Calculated properties

PBE0-D3(BJ)//ωB97X-D3(BJ) gives the gas-phase dissociative ionization e⁻ + SiMe3(StBu) → SiMe3⁺ + StBu + 2 e⁻ (remark: not checked against measurements) a thermochemical threshold at 0 K of 9.96 eV. transition-state theory on ωB97M-V//PBE0-D3(BJ) with Lindemann falloff gives the gas-phase reaction AlH(CH3)F → Al(CH3) + HF (remark: this method missed its lab check on main-group rates) a lg(k/s⁻¹) at 300 °C in 100 Pa of N2 of -16.4. DFT-HSE06 predicts that F on O's site in amorphous In-Ga-Zn oxide (In:Ga:Zn = 2:3:1) (at an O site originally bonded to Ga at 1.84 Å, Ga at 1.85 Å, In at 2.16 Å) (remark: a learned potential made the glass; not checked against measurements; one site in one model) has an energy of reaction of ½F2 with the oxygen vacancy of charge 0 to give a filled site of charge +1 (Fermi level at the bottom of the conduction band, negative if energetically favourable) of -4.22 eV and an energy of reaction of ½F2 with the oxygen vacancy of charge +2 to give a filled site of charge +1 (Fermi level at the bottom of the conduction band, negative if energetically favourable) of -4.65 eV. DFT-r2SCAN gives the complex formed by a sulfur atom occupying an oxygen lattice site and an oxygen vacancy in α-quartz SiO2 (M_tot = 0 μ_B at q = 0, M_tot = 1 μ_B at q = -1) (remark: the same atoms are lower as another defect; such energies were too low in their lab check) a vertical photoionization energy for electron emission from charge state -1 of 1.75 eV and a vertical PL energy, valence band hole captured by the defect at q = -1 of 4.85 eV. PBE0-D3(BJ)//ωB97X-D3(BJ) predicts that the gas-phase ion-pair formation e⁻ + C4F10 → C2F5⁺ + C2F5⁻ + e⁻ (parent molecule: decafluorobutane) (remark: not checked against measurements) has a thermochemical threshold at 0 K of 11.09 eV. LAK on r2SCAN geometries gives the nearest metal to an H on metal at an O vacancy holding one H (charge +1) in amorphous oxide of In and Zn in the atomic ratio 1:5 (remark: such values missed their lab check; a learned potential made the glass; some sites include a lasting rearrangement of the glass) a magnitude of the ⁶⁷Zn quadrupole coupling constant C_Q, averaged over 5 sites where the metal is Zn of 15.4 MHz, a minimum magnitude of the ⁶⁷Zn quadrupolar coupling constant C_Q over 5 sites where that atom is Zn of 10.6 MHz, a maximum magnitude of the ⁶⁷Zn quadrupolar coupling constant C_Q over 5 sites where that atom is Zn of 19.1 MHz and a SD (1σ) of abs(C_Q) for ⁶⁷Zn over 5 Zn sites of 3.4 MHz. DFT-HSE06 predicts that a nitrogen interstitial in α-GeTe (R3m, rhombohedral) (Δμi = 0 for all elements, relative to the elemental phases) (remark: a lower state may be missing; not checked against measurements) has a defect formation energy with EF halfway between the VBM and CBM of 1.90 eV, a most stable charge state with the Fermi level at midgap of -1 e, a formation energy at the VBM for charge state -1 of 2.26 eV and a formation energy at the VBM for charge state -3 of 3.14 eV. DFT-HSE06 gives selenium ad-atom on a single freestanding sheet of 2H-phase MoS2 (remark: not checked against measurements) an E^f[X^0] with μ_Se fixed at bulk elemental Se of 1.24 eV. r2SCAN-D4//ωB97X-D3(BJ) predicts that the electron-attachment-induced cleavage of vapor-phase CClI2 into neutral CI2 and the atomic chlorine anion (remark: not checked against measurements) has a thermochemical threshold at 0 K of -0.37 eV. LAK + Boltzmann transport with a constant relaxation time gives Ga7Co2Mg3 (C2/c, monoclinic) (r2SCAN-relaxed structure, a < c < b) (remark: the same calculation in r2SCAN missed its lab check on Hall coefficients for a constant mean free path; so anisotropic that a polycrystal's value can lie far from the mean) an orientationally averaged weak-field ordinary Hall coefficient at 295 K of 3.12 ×10⁻¹⁰ m³/C. ωB97M-V//PBE0-D3(BJ) gives the gas-phase reaction Zn(NHtBu)2 → Zn(NHtBu) + NHtBu (remark: not checked against measurements) a ΔH_diss(298 K) of the bond of 332.6 kJ/mol, a Gibbs free energy of reaction at 298 K and 1 bar of 274 kJ/mol, a Gibbs free energy of reaction at 500 K and 1 bar of 231 kJ/mol and a Gibbs free energy of reaction at 700 K and 1 bar of 189 kJ/mol. DFT-PBEsol gives wurtzite-type GaN ((0001) film biaxially strained by -2%, P reversal in 48 f.u., lowest path found, path unconstrained) (remark: not checked against measurements) a ferroelectric switching energy barrier of 132.8 meV per formula unit.